1. Σ19 (532)[-111] symmetric tilt grain boundary in fcc Cu: LAK + Landauer transport (remark: the same calculation in r2SCAN missed its lab check) RA product 0.167 fΩ m², electron reflection coefficient R (mean) 15.9 %, Landauer conductance per unit area 0.9514 ×10¹⁵ S/m²
2. non-symmetric (1 0 -1)/(-3 3 -2) boundary between C11b WSi2 crystallites misoriented by 83°: PBEsol + Landauer transport (remark: the same calculation in r2SCAN missed its lab check on pure metals' clean boundaries; sensitive to the cell, as the crystal has few channels) RA product 29.0 fΩ m², electron reflection coefficient R (mean), (1 0 -1) side incidence 82.1 %, electron reflection coefficient R (mean), (-3 3 -2) side incidence 80.6 %, Landauer conductance per unit area 0.02801 ×10¹⁵ S/m²
3. Si-intercalated hcp Ru(0001) / hcp Ru(0001) junction at 3.5 Si atoms per nm², stacking from bottom to top, close-packed rows parallel: PBEsol + Landauer transport (remark: the same calculation in r2SCAN missed its lab check on sharp joins of pure metals; an idealized interface) RA product 0.456 fΩ m², electron reflection coefficient R (mean) 43.5 %, Landauer conductance per unit area 0.9542 ×10¹⁵ S/m²
4. Σ11 (113)[1-10] symmetric tilt grain boundary in bcc Mo: r2SCAN + Landauer transport (remark: this method missed its lab check; may not be converged) RA product 0.856 fΩ m², electron reflection coefficient R (mean) 51.1 %, Landauer conductance per unit area 0.5968 ×10¹⁵ S/m²
5. Σ35 (513)[11-2] symmetric tilt grain boundary in fcc Ir: PBEsol + Landauer transport (remark: the same calculation in r2SCAN missed its lab check) RA product 0.503 fΩ m², electron reflection coefficient R (mean) 50.7 %, Landauer conductance per unit area 1.009 ×10¹⁵ S/m²
6. fcc Cu(111) / 1 atomic plane of hcp Ru(0001) / fcc Cu(111) junction, listed from the bottom up, coherent, strained by up to 6.5%, close-packed rows parallel, the two leads aligned: LDA + Landauer transport (remark: the same calculation in r2SCAN missed its lab check on sharp joins of pure metals; an idealized interface; its magnetic state is unsure) RA product 0.348 fΩ m², electron reflection coefficient R (mean) 28.0 %, Landauer conductance per unit area 0.8046 ×10¹⁵ S/m²
7. (111) fcc Cu/(0001) C40 TaSi2 heterojunction, listed bottom to top, common cell with 13:4 surface unit cells, peak strain 2.4%, successive crystals' close-packed directions rotated 14°: PBEsol+SOC + Landauer transport (remark: the same calculation in r2SCAN missed its lab check on sharp joins of pure metals; an idealized interface) RA product 3.11 fΩ m², electron reflection coefficient R (mean), bottom Cu side incidence 81.7 %, R̄ for electrons incident from the upper TaSi2 44.7 %, Landauer conductance per unit area 0.2033 ×10¹⁵ S/m²
8. fcc-Cu(111)/melt-quenched-TaN/fcc-Cu(111) stack with a barrier of about 15 Å, lowest-E of 3 small samples, bottom → top, close-packed rows ∥, leads aligned: PBEsol + Landauer transport (remark: the same calculation in r2SCAN missed its lab check on sharp joins of pure metals; a learned potential made the glass) RA product 5.81 fΩ m², electron reflection coefficient R (mean) 86.6 %, Landauer conductance per unit area 0.1492 ×10¹⁵ S/m²
9. asymmetric 52.2° grain boundary (3 -4 0)/(2 -11 10) (Σ75) in bcc W: PBEsol + Landauer transport (remark: the same calculation in r2SCAN missed its lab check) RA product 1.47 fΩ m², electron reflection coefficient R (mean), (3 -4 0) side incidence 56.6 %, electron reflection coefficient R (mean), (2 -11 10) side incidence 57.1 %, Landauer conductance per unit area 0.3856 ×10¹⁵ S/m²
10. Σ31 (651)[-111] symmetric tilt grain boundary in bcc Ta: PBEsol + Landauer transport (remark: the same calculation in r2SCAN missed its lab check; may depend on the cell's size) RA product 0.494 fΩ m², electron reflection coefficient R (mean) 46.5 %, Landauer conductance per unit area 0.9419 ×10¹⁵ S/m²
11. a fault with a vector of about [0.66 -0.34 0.19], which began as the Al-rich antiphase boundary on (1 1 1) with displacement vector 1/2[1 -1 1] in CsCl-type RhAl: LAK + Landauer transport (remark: the same calculation in r2SCAN missed its lab check on pure metals' clean boundaries; it slid to another displacement vector as it relaxed; may not be converged) RA product 2.74 fΩ m², electron reflection coefficient R (mean) 52.7 %, Landauer conductance per unit area 0.1926 ×10¹⁵ S/m²
12. CsCl-type RuAl(110)/7.9 C atoms per nm²/CsCl-type RuAl(110) junction, stacking from bottom to top, close-packed rows parallel: r2SCAN + Landauer transport (remark: this method missed its lab check on sharp joins of pure metals; an idealized interface; it has moments that may be an artifact; a lower structure may exist) RA product 1.71 fΩ m², electron reflection coefficient R (mean) 69.9 %, Landauer conductance per unit area 0.4082 ×10¹⁵ S/m²
13. bcc Mo(110) / fluorite AuAl2(110) junction, bottom → top, 4:1 surface cells, ε_max = 2.4%, close-packed rows ∥: LAK + Landauer transport (remark: the same calculation in r2SCAN missed its lab check on sharp joins of pure metals; an idealized interface) RA product 2.30 fΩ m², electron reflection coefficient R (mean), bottom Mo side incidence 75.6 %, R̄ for electrons incident from the upper AuAl2 56.7 %, Landauer conductance per unit area 0.2877 ×10¹⁵ S/m²
14. fcc-Cu(111)/melt-quenched-Ta2ON/fcc-Cu(111) stack with a barrier of about 10 Å, lowest-energy pick from 3 small samples, bottom up, close-packed rows parallel, leads twinned with respect to each other: r2SCAN + Landauer transport (remark: this method missed its lab check on sharp joins of pure metals; a learned potential made the glass) RA product 4.70 fΩ m², electron reflection coefficient R (mean) 84.0 %, Landauer conductance per unit area 0.1788 ×10¹⁵ S/m²
15. contact between two silicon-terminated (111) faces of fluorite-phase CoSi2 with 8.2 chlorine atoms per square nanometer in between, stacking from bottom to top, close-packed rows parallel, leads aligned: r2SCAN + Landauer transport (remark: this method missed its lab check on sharp joins of pure metals; an idealized interface; a lower structure may exist) RA product 61.3 fΩ m², electron reflection coefficient R (mean) 98.1 %, Landauer conductance per unit area 0.01599 ×10¹⁵ S/m²
16. (30-34) TB in MoP (WC structure): LAK + Landauer transport (remark: the same calculation in r2SCAN missed its lab check on pure metals' clean boundaries) RA product 2.49 fΩ m², electron reflection coefficient R (mean) 63.2 %, Landauer conductance per unit area 0.2538 ×10¹⁵ S/m²